the C–Sb pair (neutral atoms, isolated) (pair energy minus the sum of the isolated-atom energies, lowest state found) was studied in scalar-relativistic LDA (remark: not checked against measurements), where its interaction potential at an internuclear distance of 0.2 Å equals 5864.6 eV, its interaction potential at an internuclear distance of 0.25 Å equals 3653.9 eV, its interaction potential at an internuclear distance of 0.3 Å equals 2397.1 eV, its interaction potential at an internuclear distance of 0.35 Å equals 1654.6 eV, its interaction potential at an internuclear distance of 0.4 Å equals 1192.4 eV and its interaction potential at an internuclear distance of 0.45 Å equals 880.8 eV.
a 6-atom W cluster on bare β-Si3N4(0001) (unreacted with the surface) was studied in rev-vdW-DF2 (remark: the same calculation in r2SCAN+rVV10 missed its lab check; rests on an intact structure that is metastable against reacting with the surface; the surface is metastable, as it has a lower form; the flat form isn't level), where its energy of the heaped or upright form less the flat-lying form equals -0.31 eV.
the aqueous cleavage of the Si-As bond of Si(OH)3-AsH2 (a cluster model of arsenic-doped silicon) by HF (with 3 extra explicit water molecules and 1 M etchant, via an associative route) was studied in LC-ωPBE-D3(BJ)/SMD//B3LYP-D4 (remark: this method missed its lab check; in ωB97M-V/SMD it lies below a neighboring minimum, so is no barrier from that side), where its Gibbs free energy change at 25 °C from the separated reactants to the third transition state (2 H transfers) equals 36.7 kJ/mol.
An O atom (bonded to 1 In and 3 Zn at 1.94 to 2.13 Å) in amorphous oxide with a metal composition of In:Ga:Zn = 1:3:6 (pristine structure from quench run 1) was studied in r2SCAN (remark: such values missed their lab check; a learned potential made the glass), where its nuclear quadrupole coupling constant C_Q of ¹⁷O equals -1.93 MHz and its EFG tensor asymmetry equals 0.56.
aniline on the clean Ni(111) surface (coverage 1.20 × 10¹⁴ cm⁻², molecular state) was studied in rev-vdW-DF2 (remark: the same calculation in r2SCAN+rVV10 missed its lab check), where its binding energy to the surface (negative if bound) equals -2.08 eV.
HfO2 with the monoclinic P21/c structure and dual cation substitution by Ga (9.38%) and P (9.38%) (fully relaxed, single Hf26Ga3P3O64 SQS) was studied in r2SCAN (remark: not checked against measurements), where its mean electronic dielectric constant equals 4.30.
The point defect Mo_i in tausonite (strontium titanate) was studied in r2SCAN, where its Bader charge on Mo for defect charge state q = +6 equals 2.67 e, its Bader charge on Mo for defect charge state q = +5 equals 2.42 e, its Bader charge on Mo for defect charge state q = +2 equals 1.41 e and its Bader charge on Mo for defect charge state q = +1 equals 1.20 e.
Within rev-vdW-DF2 on r²SCAN+rVV10 geometries, the reaction Si-CH3 + H2O → Si-OH + CH4 of one molecule with one Si-CH3 bond in hydrogenated amorphous silicon-carbon alloy (a-SiC:H) with 42 at.% H (model composition Si40C44H60) (lowest among the bonds of this kind examined) (remark: barely checked against measurements; the glass is a bond-switching model; probably about 0.2 eV too low, to judge by coupled cluster on molecules) is found to have a TS energy (relative to the isolated molecule and bare glass) of 1.54 eV.
Intact adsorbed GaCl3 on amorphous SiO2 bearing 4.1 OH groups per square nanometer (adsorbate coverage of 0.69 per nm²) was studied in r²SCAN on r²SCAN+rVV10 geometries (remark: one small patch, and a learned potential made the glass; the surface is metastable, as it has a lower form), where its adsorbate-induced vacuum level shift relative to the adsorbate-free surface equals 0.67 eV.
Within PBEsol, the point defect H_i in zinc oxide (most stable configuration on the diffusion path) (remark: a rival form or path lies close; not checked against measurements) is found to have a lowest principal value of the force dipole tensor at defect charge q = +1, Fermi level at the top of the valence band (positive when it dilates the crystal) of 8.3 eV, a middle of the three eigenvalues of the elastic dipole P, charge state q = +1, Fermi level pinned at the VBM, P > 0 for expansion of 8.6 eV and a largest principal value of the elastic dipole tensor in charge state +1 with the Fermi level at the VBM (positive for lattice expansion) of 8.6 eV.
Within r2SCAN, an In atom (bonded to 5 O at 2.05 to 2.23 Å) in glassy In2O3 (pristine structure from quench run 3) (remark: such values missed their lab check, which had only other elements; a learned potential made the glass) is found to have a ¹¹⁵In quadrupolar coupling constant C_Q of 119 MHz and an EFG tensor asymmetry of 0.37.
Within r2SCAN, a free-standing 0.48 nm diameter [2-1-10] nanowire of MoP (P-6m2) (4 atoms per repeat, as Mo2P2) (remark: this method missed its lab check on elements' work functions) is found to have an electron work function of 4.46 eV.